Calculations on the decomposition of adsorbed SiH2I2 to adsorbed SiHI2 and adsorbed H on the silicon-terminated (10-11) face of hexagonal MoSi2 with harmonic transition-state theory on RPBE//rev-vdW-DF2 (remark: the surface itself rearranges; an adsorbate has partly split; the saddle is mainly another motion than the bond's breaking; further bonds break past the saddle) yield a log₁₀(k_−1/s⁻¹), reverse step, per site with θ = 1 for each reacting adsorbate, T = 300 °C of 3.8. With harmonic transition-state theory on r2SCAN+rVV10//rev-vdW-DF2, we obtain for the surface reaction HCOOH(ads) + F(ads) → HCOO(ads) + HF(ads) on Mo(110) bearing 10.7 preadsorbed F per nm² (slab cell with a surface area of 1.12 nm²) (remark: the same calculation in rev-vdW-DF2 missed its lab check on clean surfaces' barriers; an adsorbed state may be short-lived; the layer rearranges into a higher form than its reference, and a lower one may exist; the layer has a lower arrangement that the search missed) a log₁₀(k_−1/s⁻¹), reverse step, per site with θ = 1 for each reacting adsorbate, T = 300 °C of 9.9. Calculations on the carbon-depositing step CH3C* → CH3* + C* on aluminum-terminated Al3Ti(110) with harmonic transition-state theory on RPBE//rev-vdW-DF2 (remark: a lower minimum than the products' lies just after the saddle) yield a log₁₀(k_−1/s⁻¹), reverse step, per site with θ = 1 for each reacting adsorbate, T = 300 °C of 1.9. Calculations on the reaction Rh(C2H4)2(acac)* + O* → Rh(C2H4)2* + CH3C(O)2CHC(CH3)O* on Rh(211) (acac: acetylacetonate) with harmonic transition-state theory on RPBE//rev-vdW-DF2 (remark: a pose with a barely broken bond is lower; only an estimate, as no saddle converged) yield a log₁₀(k_−1/s⁻¹), reverse step, per site with θ = 1 for each reacting adsorbate, T = 300 °C of 4.8. With harmonic transition-state theory on rev-vdW-DF2, we obtain for Ti(N(CH3)2)2Cl2* + AlH3* → Ti(N(CH3)2)2Cl* + AlH3Cl* on the Al-terminated γ-TiAl(110) surface (remark: this method missed its lab check on barriers; a bond is so stretched that an adsorbate may be little more than its pieces; further bonds break past the saddle) a log₁₀(k_−1/s⁻¹), reverse step, per site with θ = 1 for each reacting adsorbate, T = 300 °C of -0.1. With harmonic transition-state theory on optB88-vdW//rev-vdW-DF2, we obtain for dissociation of adsorbed CH3CNCH2 into CH2CNCH2* and H* on Al-terminated θ-CuAl2(001) (remark: the same calculation in rev-vdW-DF2 missed its lab check on barriers; the surface itself rearranges) a log₁₀(k_−1/s⁻¹), reverse step, per site with θ = 1 for each reacting adsorbate, T = 300 °C of 3.6. With harmonic transition-state theory on RPBE//rev-vdW-DF2, we obtain for loss of one Cl atom from adsorbed Si2Cl6 to the surface, forming SiCl2SiCl3* and Cl*, on Si-terminated TiSi2 (C54) (111) a log₁₀(k_−1/s⁻¹), reverse step, per site with θ = 1 for each reacting adsorbate, T = 300 °C of 1.7 and a log10 of the reaction probability per gas-surface collision at 300 °C of -16.1. Calculations on the reaction Co(tmeda)Cl* + Al(CH3)3Cl* → Co(tmeda)(CH3)Cl* + Al(CH3)2Cl* on Al/Co-terminated CoAl(110) (tmeda: tetramethylethylenediamine) with harmonic transition-state theory on optB88-vdW//rev-vdW-DF2 (remark: the same calculation in rev-vdW-DF2 missed its lab check on barriers; only an estimate, as no saddle converged) yield a log₁₀(k_−1/s⁻¹), reverse step, per site with θ = 1 for each reacting adsorbate, T = 300 °C of 6.2. Calculations on the reaction Co(tmeda)Cl2* → CoCl2* + tmeda* on Co(0001) (tmeda: tetramethylethylenediamine) with harmonic transition-state theory on optB88-vdW//rev-vdW-DF2 (remark: the same calculation in rev-vdW-DF2 missed its lab check on barriers; a lower path, on which other bonds change too, may exist; the barrier may be far too high, as the path may not begin at the reactant's lowest pose; it probably has a faster way to split; only an estimate, as no saddle converged) yield a log₁₀(k_−1/s⁻¹), reverse step, per site with θ = 1 for each reacting adsorbate, T = 300 °C of -1.1 and a log10 of the reaction probability per gas-surface collision at 300 °C of 0.0. Calculations on the reaction SiI4* → SiI3* + I* on Si-terminated NiSi2(111) with harmonic transition-state theory on RPBE//rev-vdW-DF2 yield a log₁₀(k_−1/s⁻¹), reverse step, per site with θ = 1 for each reacting adsorbate, T = 300 °C of 2.5 and a log10 of the reaction probability per gas-surface collision at 300 °C of -7.5. Calculations on *Al(C2H5)2 + *RhF6 → *Al(C2H5)2F + *RhF5 on the mixed Al/Rh-terminated RhAl(110) surface with harmonic transition-state theory on r2SCAN+rVV10//rev-vdW-DF2 (remark: the same calculation in rev-vdW-DF2 missed its lab check on barriers; only an estimate, as no saddle converged) yield a log₁₀(k_−1/s⁻¹), reverse step, per site with θ = 1 for each reacting adsorbate, T = 300 °C of -25.4. Calculations on the surface reaction between Al(CH3)2* and WF6* giving Al(CH3)2F* and WF5* on tungsten (110) with harmonic transition-state theory on optB88-vdW//rev-vdW-DF2 (remark: the same calculation in rev-vdW-DF2 missed its lab check on barriers; a bond is so stretched that an adsorbate may be little more than its pieces; only an estimate, as no saddle converged) yield a log₁₀(k_−1/s⁻¹), reverse step, per site with θ = 1 for each reacting adsorbate, T = 300 °C of -6.2. Calculations on the reaction NH3* + Cl* → NH2* + HCl* on Si-terminated MnP-type RhSi(011) (axes b < a < c) with harmonic transition-state theory on rev-vdW-DF2 (remark: this method missed its lab check on barriers) yield a log₁₀(k_−1/s⁻¹), reverse step, per site with θ = 1 for each reacting adsorbate, T = 300 °C of 12.4. Calculations on CHNH2_ad → CNH2_ad + H_ad on PtSi (011) (Si-terminated, axes b < a < c) with harmonic transition-state theory on RPBE//rev-vdW-DF2 (remark: the surface itself rearranges) yield a log₁₀(k_−1/s⁻¹), reverse step, per site with θ = 1 for each reacting adsorbate, T = 300 °C of 1.9. Calculations on Mo(NH2)I* dissociation to MoI* + NH2* on β-Mo2N(001) (Mo/N termination) with harmonic transition-state theory on optB88-vdW//rev-vdW-DF2 (remark: the same calculation in rev-vdW-DF2 missed its lab check on barriers) yield a log₁₀(k_−1/s⁻¹), reverse step, per site with θ = 1 for each reacting adsorbate, T = 300 °C of 9.8. Calculations on the reaction Ti(N(CH3)2)3(Cp)* → Ti(CH3NCH2)(N(CH3)2)2(Cp)* + H* on Si-terminated TiSi(210) (axes b < c < a) with harmonic transition-state theory on RPBE//rev-vdW-DF2 yield a log₁₀(k_−1/s⁻¹), reverse step, per site with θ = 1 for each reacting adsorbate, T = 300 °C of 8.6 and a log10 of the reaction probability per gas-surface collision at 300 °C of -21.8. With harmonic transition-state theory on r2SCAN+rVV10//rev-vdW-DF2, we obtain for I atom transfer from adsorbed SiCl3I to the Si-terminated Mo3Si(110) surface, leaving SiCl3* (remark: the same calculation in rev-vdW-DF2 missed its lab check on barriers; DFT didn't follow the whole path) a log₁₀(k_−1/s⁻¹), reverse step, per site with θ = 1 for each reacting adsorbate, T = 300 °C of -0.9 and a log10 of the reaction probability per gas-surface collision at 300 °C of -0.2. With harmonic transition-state theory on rev-vdW-DF2, we obtain for the surface reaction CH2CHCH2(ads) → CH2CHCH(ads) + H(ads) on Co/Si-terminated CoSi(100) with 13.7 Si adatoms per nm² (slab cell with a surface area of 1.17 nm²) (remark: this method missed its lab check on clean surfaces' barriers; the surface itself rearranges; the barrier may be far too high, as the path may not begin at the reactant's lowest pose) a log₁₀(k_−1/s⁻¹), reverse step, per site with θ = 1 for each reacting adsorbate, T = 300 °C of -1.9. With harmonic transition-state theory on optB88-vdW//rev-vdW-DF2, we obtain for the reaction Cu(P(CH3)3)(Cp)* + O* → Cu(cyclo[CCHCHCHCH])(P(CH3)3)* + OH* on Cu(111) (remark: the same calculation in rev-vdW-DF2 missed its lab check on barriers) a log₁₀(k_−1/s⁻¹), reverse step, per site with θ = 1 for each reacting adsorbate, T = 300 °C of 3.1. With harmonic transition-state theory on rev-vdW-DF2, we obtain for the reaction Nb(CH3O)4* → Nb(CH3O)3* + CH3O* on Si-terminated NbSi2(10-12) (remark: this method missed its lab check on barriers; no saddle was found on the path) a log₁₀(k_−1/s⁻¹), reverse step, per site with θ = 1 for each reacting adsorbate, T = 300 °C of 7.8. Calculations on *CH2NCH → *CH2N + *CH on the Si-terminated (112) facet of tetragonal-phase WSi2 with harmonic transition-state theory on rev-vdW-DF2 (remark: this method missed its lab check on barriers; the surface itself rearranges; the barrier may be too low, as DFT didn't follow the whole path) yield a log₁₀(k_−1/s⁻¹), reverse step, per site with θ = 1 for each reacting adsorbate, T = 300 °C of -5.5. With harmonic transition-state theory on RPBE//rev-vdW-DF2, we obtain for the reaction Ru(cymene)(chd)* → Ru(cyclo[CH2CHCHCHCHCH])(cymene)* + H* on Ru(10-11) (chd: 1,3-cyclohexadiene, cymene: p-cymene) (remark: a lower path, on which other bonds change too, may exist) a log₁₀(k_−1/s⁻¹), reverse step, per site with θ = 1 for each reacting adsorbate, T = 300 °C of -8.4 and a log10 of the reaction probability per gas-surface collision at 300 °C of -13.9. Calculations on the surface reaction Ir(CH2CHCH2)2(ads) + H(ads) → Ir(CH2CHCH2)(ads) + CH3CHCH2(ads) on Al/Ir-terminated IrAl(110) with harmonic transition-state theory on RPBE//rev-vdW-DF2 (remark: the path may not begin at the reactant's pose) yield a log₁₀(k_−1/s⁻¹), reverse step, per site with θ = 1 for each reacting adsorbate, T = 300 °C of 2.9. Calculations on CHCHC* → CHC* + CH* on Si-terminated TaSi2(10-12) with harmonic transition-state theory on RPBE//rev-vdW-DF2 (remark: a much lower path may exist) yield a log₁₀(k_−1/s⁻¹), reverse step, per site with θ = 1 for each reacting adsorbate, T = 300 °C of 0.0. Calculations on the reaction CO2* → CO* + O* on Ir(111) with harmonic transition-state theory on RPBE//rev-vdW-DF2 yield a log₁₀(k_−1/s⁻¹), reverse step, per site with θ = 1 for each reacting adsorbate, T = 300 °C of 1.0 and a log10 of the reaction probability per gas-surface collision at 300 °C of -12.6.